{"compound": "cubic ZrN", "system": "-3% strain applied along the [111] axis", "method": "TPSS", "near-Fermi-level density of states (DOS, window half-width ≈ 0.2 eV) [states/eV per atom]": 0.318, "average vF [10⁵ m/s]": 10.24}
{"compound": "CdAu2Al", "space_group": "P4/mmm, No. 123", "method": "PET-OMat-S (machine-learned potential)", "GH [GPa]": 13.56, "Young's modulus E in the Hill approximation [GPa]": 38.80, "elastic stiffness constant C11 [GPa]": 101.9, "elastic stiffness constant C12 [GPa]": 93.19, "elastic stiffness constant C13 [GPa]": 84.89, "elastic stiffness constant C33 [GPa]": 113.5}
{"compound": "InGa4PBi4", "space_group": "R3m, No. 160", "method": "PET-OMat-S (machine-learned potential)", "remark": "without LO-TO splitting", "highest-frequency Γ mode without LO–TO splitting [cm-1]": 284}
{"compound": "TaWNb4", "space_group": "Cmmm", "method": "DFT (PBEsol)", "K0 [GPa]": 205}